Relaxed structures from a DFT study of these cases:
- MoO2Cl2 adsorbed on a full inhibitor layer of butanethiol (bound by BuSH → C4H9S* + ½ H2; 5.7 per nm²) on bare Ir(111)
- the reaction [C4H9S]* + MoO2Cl2 → Cl* + [C4H9S]MoO2Cl at a full inhibitor layer of butanethiol (bound by BuSH → C4H9S* + ½ H2; 5.7 per nm²) on bare Ir(111)
- MoO2Cl2 adsorbed on a full inhibitor layer of butanethiol (bound by BuSH → C4H9S* + ½ H2; 5.7 per nm²), less one molecule per cell, on bare Ir(111)
- the reaction [C4H9S]* + MoO2Cl2 → Cl* + [C4H9S]MoO2Cl at a full inhibitor layer of butanethiol (bound by BuSH → C4H9S* + ½ H2; 5.7 per nm²), less one molecule per cell, on bare Ir(111)
- the reaction MoO2Cl2 → MoO2Cl* + Cl* at a full inhibitor layer of butanethiol (bound by BuSH → C4H9S* + ½ H2; 5.7 per nm²), less one molecule per cell, on bare Ir(111)

They can include metastable forms and reference structures, such as a clean host or a free molecule. Learned potentials proposed many of the starting structures, and made any amorphous part.

A slab (C32H72Ir100S8), relaxed in r2SCAN+rVV10 with the first 50 atoms held:
212
Lattice="13.5546 0 0 -6.7773 11.7386 0 0 0 27.5" pbc="T T F"
Ir 0 1.565 6
Ir 2.711 1.565 6
Ir 5.422 1.565 6
Ir 8.133 1.565 6
Ir 10.844 1.565 6
Ir -1.355 3.913 6
Ir 1.356 3.913 6
Ir 4.066 3.913 6
Ir 6.777 3.913 6
Ir 9.488 3.913 6
Ir -2.711 6.261 6
Ir 0 6.261 6
Ir 2.711 6.261 6
Ir 5.422 6.261 6
Ir 8.133 6.261 6
Ir -4.066 8.608 6
Ir -1.355 8.608 6
Ir 1.356 8.608 6
Ir 4.066 8.608 6
Ir 6.777 8.608 6
Ir -5.422 10.956 6
Ir -2.711 10.956 6
Ir 0 10.956 6
Ir 2.711 10.956 6
Ir 5.422 10.956 6
Ir 1.355 0.783 8.213
Ir 4.066 0.783 8.213
Ir 6.777 0.783 8.213
Ir 9.488 0.783 8.213
Ir 12.199 0.783 8.213
Ir 0 3.13 8.213
Ir 2.711 3.13 8.213
Ir 5.422 3.13 8.213
Ir 8.133 3.13 8.213
Ir 10.844 3.13 8.213
Ir -1.356 5.478 8.213
Ir 1.355 5.478 8.213
Ir 4.066 5.478 8.213
Ir 6.777 5.478 8.213
Ir 9.488 5.478 8.213
Ir -2.711 7.826 8.213
Ir 0 7.826 8.213
Ir 2.711 7.826 8.213
Ir 5.422 7.826 8.213
Ir 8.133 7.826 8.213
Ir -4.066 10.174 8.213
Ir -1.355 10.174 8.213
Ir 1.355 10.174 8.213
Ir 4.066 10.174 8.213
Ir 6.777 10.174 8.213
Ir 2.726 0.008 10.415
Ir 5.433 0.006 10.416
Ir 8.143 0.005 10.373
Ir -1.352 2.342 10.38
Ir 1.367 2.347 10.383
Ir 4.08 2.348 10.397
Ir 9.514 2.338 10.405
Ir 6.79 2.353 10.379
Ir -2.701 4.691 10.375
Ir 0.013 4.698 10.42
Ir 2.722 4.691 10.372
Ir 5.439 4.706 10.416
Ir 8.132 4.686 10.422
Ir -1.348 7.043 10.385
Ir 4.081 7.05 10.391
Ir 6.78 7.044 10.382
Ir -4.064 7.058 10.399
Ir 1.357 7.051 10.37
Ir -5.415 9.394 10.384
Ir -2.698 9.398 10.41
Ir 0.003 9.4 10.403
Ir 2.727 9.388 10.419
Ir 5.425 9.404 10.402
Ir -6.761 11.733 10.405
Ir 10.838 0.008 10.459
Ir 0.018 1.563 12.524
Ir 8.147 1.571 12.524
Ir -1.319 3.928 12.549
Ir 4.068 3.958 12.524
Ir 2.676 6.246 12.523
Ir -2.758 6.273 12.523
Ir 1.373 8.578 12.521
Ir 6.779 8.609 12.523
Ir 2.697 1.57 12.646
Ir 5.426 1.57 12.636
Ir 1.333 3.918 12.648
Ir 9.485 3.939 12.611
Ir 8.141 6.251 12.56
Ir -4.085 8.586 12.648
Ir -5.413 10.944 12.646
Ir 2.678 10.923 12.644
Ir 5.429 10.93 12.617
Ir -2.664 10.988 12.551
Ir -0.027 10.954 12.63
Ir 6.775 3.95 12.653
Ir -0.015 6.236 12.653
Ir 5.396 6.265 12.678
Ir -1.368 8.582 12.653
Ir 4.045 8.577 12.652
Ir 10.842 1.523 12.93
S 6.392 2.582 14.482
S 2.267 2.905 14.503
S 10.562 3.249 14.48
S -0.604 7.443 14.536
S -4.438 9.934 14.504
S 1.279 11.294 14.481
S 12.007 0.305 14.59
S 4.831 7.512 14.57
H 2.511 7.072 15.13
H -2.13 5.66 15.15
H 3.539 5.667 15.444
H 6.926 9.429 15.384
H 3.785 10.305 15.423
H 0.958 1.147 15.529
H -2.811 7.269 15.474
H 0.136 2.714 15.638
H 4.768 4.01 15.606
C -1.919 6.647 15.569
C 3.462 6.75 15.565
H 8.028 8.053 15.553
H 0.222 9.429 15.584
C 7.931 9.134 15.691
H 8.966 1.944 15.773
C 1.095 2.205 15.758
H 4.528 2.284 15.907
C 5.275 3.079 15.862
C 1.012 10.117 15.879
C 4.164 11.227 15.861
C 9.504 2.877 15.955
H 8.777 3.692 15.974
H 1.927 9.543 16.046
H 10.105 0.165 16.05
H 0.605 6.039 16.529
H -0.417 4.657 16.844
H -0.266 11.548 16.833
H -3.147 9.403 16.917
C -1.43 6.549 17.005
C 3.578 7.159 17.025
H 5.601 10.096 16.982
C 1.719 2.425 17.126
H 3.395 8.236 17.122
C -5.284 9.57 17.106
C 0.613 10.944 17.09
C 4.998 11 17.111
H 12.487 0.087 17.224
H 2.66 1.866 17.18
H 11.082 2.029 17.153
H 6.784 2.339 17.205
C 10.374 2.865 17.198
C 6.068 3.167 17.155
H 1.986 3.483 17.239
H 10.986 3.775 17.218
H 6.663 4.088 17.166
C -0.194 5.675 17.185
H -5.322 10.666 17.17
H 5.692 7.463 17.267
H 1.411 11.654 17.338
H 5.197 5.794 17.409
H -1.221 7.555 17.388
H -2.25 6.154 17.621
H 2.764 6.663 17.571
H -3.929 7.975 17.571
C -3.933 9.071 17.604
C 4.912 6.816 17.681
H 7.486 9.199 17.78
H 0.529 0.954 18.14
H -0.553 9.443 18.089
C 0.823 1.999 18.283
H -0.104 2.585 18.265
H 4.37 3.861 18.299
H 3.502 10.033 18.337
C 0.3 10.092 18.315
H 4.658 2.14 18.401
C 5.165 3.111 18.385
C 4.184 10.888 18.396
H 10.326 0.036 18.5
H 8.934 1.889 18.474
C 9.558 2.791 18.485
H 8.861 3.635 18.515
H 1.145 9.426 18.526
C 0.282 5.665 18.63
H 1.196 5.08 18.752
H 0.492 6.681 18.976
C -3.626 9.55 19.014
H -3.586 10.643 19.054
C 4.856 6.956 19.196
H -0.474 5.24 19.296
H -0.849 11.619 19.334
H -2.665 9.171 19.37
H 4.477 7.94 19.484
H 5.752 9.897 19.523
C -0.01 10.947 19.535
C 1.512 2.141 19.634
H 4.19 6.209 19.636
C 5.086 10.759 19.617
H 2.393 1.496 19.689
H 11.128 1.953 19.727
C 10.438 2.8 19.727
C 5.932 3.313 19.684
H 6.423 4.289 19.7
H 5.841 6.836 19.653
H -4.396 9.223 19.718
H 5.719 11.644 19.725
H 6.708 2.551 19.801
H 1.846 3.167 19.804
H 11.039 3.713 19.768
H 0.852 11.565 19.805
H -0.272 10.339 20.403
H 0.846 1.867 20.455
H 4.513 10.641 20.538
H 9.844 2.749 20.641
H 5.272 3.257 20.552

A slab (C28ClH63Ir100S7), relaxed in r2SCAN+rVV10 with the first 50 atoms held:
199
Lattice="13.5546 0 0 -6.7773 11.7386 0 0 0 27.5" pbc="T T F"
Ir 0 1.565 6
Ir 2.711 1.565 6
Ir 5.422 1.565 6
Ir 8.133 1.565 6
Ir 10.844 1.565 6
Ir -1.355 3.913 6
Ir 1.356 3.913 6
Ir 4.066 3.913 6
Ir 6.777 3.913 6
Ir 9.488 3.913 6
Ir -2.711 6.261 6
Ir 0 6.261 6
Ir 2.711 6.261 6
Ir 5.422 6.261 6
Ir 8.133 6.261 6
Ir -4.066 8.608 6
Ir -1.355 8.608 6
Ir 1.356 8.608 6
Ir 4.066 8.608 6
Ir 6.777 8.608 6
Ir -5.422 10.956 6
Ir -2.711 10.956 6
Ir 0 10.956 6
Ir 2.711 10.956 6
Ir 5.422 10.956 6
Ir 1.355 0.783 8.213
Ir 4.066 0.783 8.213
Ir 6.777 0.783 8.213
Ir 9.488 0.783 8.213
Ir 12.199 0.783 8.213
Ir 0 3.13 8.213
Ir 2.711 3.13 8.213
Ir 5.422 3.13 8.213
Ir 8.133 3.13 8.213
Ir 10.844 3.13 8.213
Ir -1.356 5.478 8.213
Ir 1.355 5.478 8.213
Ir 4.066 5.478 8.213
Ir 6.777 5.478 8.213
Ir 9.488 5.478 8.213
Ir -2.711 7.826 8.213
Ir 0 7.826 8.213
Ir 2.711 7.826 8.213
Ir 5.422 7.826 8.213
Ir 8.133 7.826 8.213
Ir -4.066 10.174 8.213
Ir -1.355 10.174 8.213
Ir 1.355 10.174 8.213
Ir 4.066 10.174 8.213
Ir 6.777 10.174 8.213
Ir 2.716 0.004 10.428
Ir 5.434 0.006 10.425
Ir 8.142 0.006 10.375
Ir -1.352 2.345 10.379
Ir 1.363 2.348 10.387
Ir 4.076 2.348 10.392
Ir 6.789 2.346 10.378
Ir 9.512 2.336 10.409
Ir -2.7 4.684 10.37
Ir 0.012 4.699 10.42
Ir 2.721 4.704 10.399
Ir 5.437 4.695 10.408
Ir 8.131 4.679 10.413
Ir -4.065 7.038 10.375
Ir -1.347 7.04 10.385
Ir 1.369 7.041 10.398
Ir 4.077 7.05 10.362
Ir 6.774 7.041 10.394
Ir -5.424 9.398 10.396
Ir -2.697 9.394 10.402
Ir 0.006 9.394 10.396
Ir 2.724 9.392 10.413
Ir 5.416 9.401 10.416
Ir -6.763 11.734 10.408
Ir 10.838 0.012 10.451
Ir 0.011 1.575 12.53
Ir 8.143 1.566 12.526
Ir -1.322 3.93 12.548
Ir 4.078 3.927 12.516
Ir -2.76 6.271 12.525
Ir -4.074 8.584 12.545
Ir 1.354 8.601 12.514
Ir 6.81 8.615 12.545
Ir 2.697 1.559 12.644
Ir 5.419 1.562 12.639
Ir 1.324 3.912 12.643
Ir 6.785 3.93 12.641
Ir 9.485 3.944 12.607
Ir -0.036 6.237 12.65
Ir 2.671 6.245 12.608
Ir 5.459 6.257 12.644
Ir 8.142 6.259 12.555
Ir 4.069 8.628 12.634
Ir -5.388 10.93 12.642
Ir 2.674 10.936 12.649
Ir 5.434 10.932 12.605
Ir -2.693 10.953 12.555
Ir -0.026 10.95 12.637
Ir -1.391 8.595 12.659
Ir 10.832 1.542 12.913
S 4.067 7.04 14.247
S 12.059 0.376 14.542
S 6.38 2.593 14.487
S 2.305 2.936 14.483
S 10.558 3.262 14.479
S -0.579 7.48 14.521
S 1.288 11.258 14.507
Cl -5.222 10.602 15.005
H -2.359 5.938 15.136
H 0.872 1.238 15.423
H 6.683 5.925 15.443
H 4.037 10.281 15.441
H -1.546 10.473 15.441
H 8.53 7.575 15.546
H 6.145 8.425 15.499
H 4.973 4.238 15.593
C -1.927 6.831 15.601
H -2.684 7.617 15.621
H 0.528 9.226 15.604
H 9.027 1.86 15.739
C 1.191 2.22 15.767
H 0.327 2.883 15.842
C 5.309 3.231 15.849
H 4.439 2.577 15.873
C 9.505 2.822 15.936
C 1.2 10.032 15.893
C 4.311 11.251 15.857
H 10.18 0.091 16.043
H 5.344 0.381 16.029
H 8.731 3.59 15.955
H 2.203 9.619 15.987
C 4.405 7.277 16.051
C 6.811 6.544 16.34
C 5.841 7.716 16.283
C -1.658 11.094 16.335
H 0.527 5.717 16.363
C 8.261 6.988 16.429
H 3.662 8.015 16.361
H 8.933 6.126 16.473
H 4.169 6.318 16.521
H -0.739 4.532 16.586
H -2.711 11.045 16.621
H 6.087 10.575 16.849
H 2.85 1.478 16.896
H 11.241 2.189 17.031
C -0.311 5.444 17.016
C -1.365 6.542 16.983
H 7.805 0.061 17.116
C 1.976 2.119 17.062
H 6.947 3.841 17.104
C 5.184 11.144 17.093
C 10.371 2.838 17.182
C 6.084 3.172 17.154
H 6.547 5.923 17.203
H 5.881 8.271 17.227
C 0.746 10.74 17.172
H 6.486 2.161 17.296
H 2.359 3.108 17.341
H 10.772 3.847 17.331
H 8.442 7.609 17.312
H 12.307 0.403 17.378
H -0.943 7.462 17.403
C -0.751 10.632 17.466
H -2.204 6.267 17.637
H -0.988 9.591 17.714
H 0.879 0.511 17.947
H 4.05 9.541 17.996
H 1.306 10.322 18.016
C 1.155 1.536 18.206
H 4.739 4.513 18.173
H 9.187 1.411 18.274
H 0.218 2.099 18.308
C 4.463 10.516 18.281
C 9.62 2.404 18.436
H 4.407 2.816 18.447
C 5.219 3.543 18.354
C 0.187 5.186 18.431
H -0.961 11.211 18.373
H 0.958 4.416 18.457
H 8.776 3.079 18.606
H 3.603 11.138 18.554
H 0.61 6.097 18.864
H -0.629 4.861 19.083
H 6.239 9.713 19.233
H 2.837 0.971 19.45
C 1.912 1.549 19.527
H 11.366 1.699 19.508
C 5.388 10.354 19.48
C 6.017 3.598 19.649
H 6.799 4.361 19.595
C 10.525 2.381 19.66
H 2.183 2.568 19.817
H 6.504 2.64 19.847
H 5.791 11.32 19.794
H 10.939 3.373 19.858
H 1.318 1.12 20.335
H 4.871 9.913 20.334
H 5.38 3.833 20.504
H 9.989 2.057 20.553
